DFT (r2SCAN) run on ReFe4Ir in Cmmm finished: maximum atomic magnetic moment μ_max = 2.82 Bohr magnetons, net magnetization = 0.00 T, absolute value of the spin polarization at EF = 0.0 %, ferromagnetic stabilization energy relative to the lowest competing magnetic order = -7 meV per magnetic atom